Computed values

According to HSE06 on r²SCAN geometries, S-doped cubic BN (F-43m) with 6.25% of the N sites substituted (5.3×10²¹ cm⁻³) (neutral dopants in a periodic supercell, undoped r2SCAN lattice parameters, without SOC) (remark: this method missed its lab check) has a calculated change in the band gap on doping (between the host-like band edges) of -0.605 eV.
At the LAK on r²SCAN geometries level, BAs:C (F-43m, [C] = 2.3×10²¹ cm⁻³, 6.25% of the B sublattice) (neutral dopants in a periodic supercell, undoped r2SCAN lattice parameters, without SOC) (remark: the same calculation in HSE06 missed its lab check) shows a calculated change in the band gap on doping (between the host-like band edges) of -0.104 eV.
According to LAK on r²SCAN geometries, Hf_Ti-doped TiO2 anatase (I41/amd) at 6.25% Ti-site occupancy (1.8×10^21 cm^-3) (neutral dopants in a periodic supercell, undoped r2SCAN lattice parameters, without SOC) (remark: the same calculation in HSE06 missed its lab check) has a calculated change in the band gap on doping (between the host-like band edges) of 0.057 eV.
At the DFT (r2SCAN) level, Mg-doped 3C-SiC (F-43m, 7.6×10²⁰ cm⁻³, 1.56% of C sites substituted) (without spin-orbit coupling, r2SCAN cell size and shape kept as before doping, periodically spaced neutral dopants, local point group 3m) (remark: not checked against measurements; another form is close in energy, and other methods may prefer it; other states lie between the host-like edges) shows a calculated change in the band gap on doping (between the host-like band edges) of 0.096 eV.
According to TASK on r²SCAN geometries, Mg-doped GaAlAs2 (P-4m2, 1.4×10²¹ cm⁻³, 12.5% of Al sites substituted) (ordered alloy phase, periodic dopants in the neutral charge state, undoped r2SCAN lattice vectors, spin-orbit effects omitted) (remark: the same calculation in HSE06 missed its lab check) has a calculated change in the band gap on doping (between the host-like band edges) of -0.034 eV.
At the DFT (r2SCAN) level, GaAlAs2 (P-4m2) with Zn on 6.25% of the Al sites (6.8×10²⁰ cm⁻³) (ordered alloy, periodic array of neutral dopants, at the undoped r2SCAN lattice, no spin-orbit coupling) (remark: the same calculation in HSE06 missed its lab check) shows a calculated change in the band gap on doping (between the host-like band edges) of -0.054 eV.
At the TASK on r²SCAN geometries level, Ge-doped InN (P63mc, 1.39% of In sites substituted, 4.5×10²⁰ cm⁻³) (neutral dopants in a periodic supercell, undoped r2SCAN lattice parameters, without SOC) (remark: the same calculation in HSE06 missed its lab check) shows a calculated change in the band gap on doping (between the host-like band edges) of -0.028 eV.
At the LAK on r²SCAN geometries level, GaP (F-43m) with Sc replacing 3.12% of the Ga atoms (7.7×10²⁰ cm⁻³) (neutral dopants in a periodic supercell, undoped r2SCAN lattice parameters, without SOC) (remark: the same calculation in HSE06 missed its lab check) shows a calculated change in the band gap on doping (between the host-like band edges) of -0.115 eV.
At the TASK on r²SCAN geometries level, GaSb:Ge (F-43m, [Ge] = 1.1×10²¹ cm⁻³, 6.25% of the Sb sublattice) (regular array of uncharged dopant atoms, r2SCAN+rVV10-optimized cell of the undoped host, spin-orbit effects omitted) (remark: the same calculation in HSE06 missed its lab check) shows a calculated change in the band gap on doping (between the host-like band edges) of -0.058 eV.
According to LAK on r²SCAN geometries, GaAs (F-43m) with P replacing 1.56% of the As atoms (3.4×10²⁰ cm⁻³) (neutral dopants in a periodic supercell, undoped r2SCAN lattice parameters, without SOC) (remark: the same calculation in HSE06 missed its lab check) has a calculated change in the band gap on doping (between the host-like band edges) of 0.005 eV.
At the DFT (r2SCAN) level, InAs (F-43m) with Ca on 3.12% of the In sites (5.6×10²⁰ cm⁻³) (periodic array of neutral dopants, at the undoped r2SCAN+rVV10 lattice, no spin-orbit coupling) (remark: the same calculation in HSE06 missed its lab check) shows a calculated change in the band gap on doping (between the host-like band edges) of 0.105 eV.
According to LAK on r²SCAN geometries, BAs:S (F-43m, [S] = 1.1×10²¹ cm⁻³, 3.12% of the As sublattice) (neutral dopants in a periodic supercell, undoped r2SCAN lattice parameters, without SOC) (remark: the same calculation in HSE06 missed its lab check) has a calculated change in the band gap on doping (between the host-like band edges) of -0.029 eV.
According to DFT (r2SCAN), β-Ga2O3 (C2/m) with Re on 4.17% of the Ga sites (1.6×10²¹ cm⁻³) (periodic array of neutral dopants, site beside 6 O, at the undoped r2SCAN lattice, site symmetry m, no spin-orbit coupling) (remark: the same calculation in HSE06 missed its lab check; dopant states pin the Fermi level, so the carrier count is an estimate) has a calculated change in the band gap on doping (between the host-like band edges) of 0.132 eV.
At the TASK on r²SCAN geometries level, F-43m 3C-SiC with V impurities filling 6.25% of the Si sites (N_V = 3.0×10²¹ cm⁻³) (without spin-orbit coupling, r2SCAN cell size and shape kept as before doping, periodically spaced neutral dopants, local point group -42m) (remark: not checked against measurements; another form is close in energy, and other methods may prefer it; other states lie between the host-like edges) shows a calculated change in the band gap on doping (between the host-like band edges) of 0.231 eV.
At the TASK on r²SCAN geometries level, MgZnO2 in space group Pmc2₁ with 3.12% In substitution on the Mg sublattice, 6.6×10²⁰ cm⁻³ (ordered alloy phase, periodic dopants in the neutral charge state, undoped r2SCAN lattice vectors, spin-orbit effects omitted) (remark: the same calculation in HSE06 missed its lab check) shows a calculated change in the band gap on doping (between the host-like band edges) of -0.252 eV.
According to TASK on r²SCAN geometries, CdTe (F-43m) with Sb replacing 6.25% of the Te atoms (9.0×10²⁰ cm⁻³) (regular array of uncharged dopant atoms, r2SCAN+rVV10-optimized cell of the undoped host, spin-orbit effects omitted) (remark: the same calculation in HSE06 missed its lab check) has a calculated change in the band gap on doping (between the host-like band edges) of -0.142 eV.
According to HSE06 on r²SCAN geometries, F-43m 3C-SiC with In impurities filling 3.7% of the C sites (N_In = 1.8×10²¹ cm⁻³) (neutral dopants in a periodic supercell, undoped r2SCAN lattice parameters, without SOC) (remark: this method missed its lab check; dopant states pin the Fermi level, so the carrier count is an estimate) has a calculated change in the band gap on doping (between the host-like band edges) of 0.246 eV.
According to HSE06 on r²SCAN geometries, V-substituted 4H-SiC (P63mc, dopant concentration 7.6×10²⁰ cm⁻³, 1.56% of Si positions) (neutral dopant in a periodic supercell, quasi-cubic site with 4 C neighbors, undoped r2SCAN lattice parameters, Cs site symmetry, without SOC) (remark: not checked against measurements; another form is close in energy, and other methods may prefer it; other states lie between the host-like edges) has a calculated change in the band gap on doping (between the host-like band edges) of 0.002 eV and a calculated gap between the doped cell's filled and empty bands (at the sampled k-points) of 2.406 eV.
According to TASK on r²SCAN geometries, ZnTe:Cu (F-43m, [Cu] = 1.1×10²¹ cm⁻³, 6.25% of the Zn sublattice) (regular array of uncharged dopant atoms, r2SCAN+rVV10-optimized cell of the undoped host, spin-orbit effects omitted) (remark: the same calculation in HSE06 missed its lab check) has a calculated change in the band gap on doping (between the host-like band edges) of -0.160 eV.
According to TASK on r²SCAN geometries, BP:O (F-43m, [O] = 1.3×10²¹ cm⁻³, 3.12% of the P sublattice) (without spin-orbit coupling, r2SCAN cell size and shape kept as before doping, periodically spaced neutral dopants, local point group 3m) (remark: not checked against measurements; other states lie between the host-like edges) has a calculated change in the band gap on doping (between the host-like band edges) of 0.221 eV.
At the TASK on r²SCAN geometries level, P-4m2 InAlP2 with 3.4×10²⁰ Sn atoms/cm³ occupying 3.12% of the In positions (ordered alloy phase, periodic dopants in the neutral charge state, undoped r2SCAN lattice vectors, spin-orbit effects omitted) (remark: not checked against measurements; the band edge that is followed isn't the host's outermost in this method; its carriers are neither clearly free nor bound) shows a calculated change in the band gap on doping (between the host-like band edges) of -0.025 eV.
At the LAK on r²SCAN geometries level, Ge (Fd-3m) with V on 3.12% of the Ge sites (1.4×10²¹ cm⁻³) (periodic array of neutral dopants, at the undoped r2SCAN lattice, no spin-orbit coupling, conduction band edge taken at L) (remark: the same calculation in HSE06 missed its lab check) shows a calculated change in the band gap on doping (between the host-like band edges) of 0.300 eV.
According to HSE06 on r²SCAN geometries, rutile GeO2 (P42/mnm) with a 6.25% Zr fraction on the Ge sublattice (2.2×10²¹ cm⁻³) (neutral dopants in a periodic supercell, undoped r2SCAN lattice parameters, without SOC) (remark: this method missed its lab check) has a calculated change in the band gap on doping (between the host-like band edges) of 0.334 eV.
According to LAK on r²SCAN geometries, Zn2SnO4 (P4122) with 25% of the Sn sites occupied by Mo (3.1×10²¹ cm⁻³) (neutral dopants in a periodic supercell, undoped r2SCAN lattice parameters, without SOC) (remark: not checked against measurements; other states lie between the host-like edges) has a calculated change in the band gap on doping (between the host-like band edges) of 0.296 eV.
According to LAK on r²SCAN geometries, P-4m2 InAlP2 with 3.4×10²⁰ Zn atoms/cm³ occupying 3.12% of the Al positions (ordered alloy phase, periodic dopants in the neutral charge state, undoped r2SCAN lattice vectors, spin-orbit effects omitted) (remark: the same calculation in HSE06 missed its lab check) has a calculated change in the band gap on doping (between the host-like band edges) of -0.028 eV.
According to TASK on r²SCAN geometries, InN (P63mc) with Se on 6.25% of the N sites (2.0×10²¹ cm⁻³) (periodic array of neutral dopants, at the undoped r2SCAN lattice, no spin-orbit coupling) (remark: the same calculation in HSE06 missed its lab check) has a calculated change in the band gap on doping (between the host-like band edges) of -0.053 eV.
According to DFT (r2SCAN), La-doped ZnO (P63mc, 1.39% of Zn sites substituted, 5.9×10²⁰ cm⁻³) (neutral dopants in a periodic supercell, undoped r2SCAN lattice parameters, without SOC) (remark: the same calculation in HSE06 missed its lab check) has a calculated change in the band gap on doping (between the host-like band edges) of 0.032 eV.
At the DFT (r2SCAN) level, 4H-SiC (P63mc) with Mn on 2.78% of the Si sites (1.3×10²¹ cm⁻³) (periodic array of neutral dopants, site beside 4 C (quasi-cubic), at the undoped r2SCAN lattice, site symmetry 3m, no spin-orbit coupling) (remark: not checked against measurements; another form is close in energy, and other methods may prefer it) shows a calculated change in the band gap on doping (between the host-like band edges) of 0.081 eV.
According to LAK on r²SCAN geometries, diamond:Si (Fd-3m host, 0.781% Si occupancy of the C sites, 1.4×10²¹ dopants per cm³) (neutral dopants in a periodic supercell, undoped r2SCAN lattice parameters, without SOC) (remark: the same calculation in HSE06 missed its lab check) has a calculated change in the band gap on doping (between the host-like band edges) of -0.102 eV.
According to LAK on r²SCAN geometries, AlN (P63mc) with Sb on 2.78% of the N sites (1.3×10²¹ cm⁻³) (periodic array of neutral dopants, at the undoped r2SCAN lattice, no spin-orbit coupling) (remark: the same calculation in HSE06 missed its lab check; other states lie between the host-like edges) has a calculated change in the band gap on doping (between the host-like band edges) of 0.033 eV.
According to DFT (r2SCAN), Nb-doped ZnO (P63mc, 1.39% of Zn sites substituted, 5.9×10²⁰ cm⁻³) (neutral dopants repeated periodically, r2SCAN lattice constants of the undoped host, site symmetry m (Cs), SOC neglected) (remark: the same calculation in HSE06 missed its lab check; another form is close in energy, and other methods may prefer it) has a calculated change in the band gap on doping (between the host-like band edges) of -0.018 eV.
At the TASK on r²SCAN geometries level, P-4m2 InAlP2 with 6.8×10²⁰ Cd atoms/cm³ occupying 6.25% of the In positions (ordered alloy phase, periodic dopants in the neutral charge state, undoped r2SCAN lattice vectors, spin-orbit effects omitted) (remark: the same calculation in HSE06 missed its lab check; the band edge that is followed isn't the host's outermost in this method) shows a calculated change in the band gap on doping (between the host-like band edges) of -0.034 eV.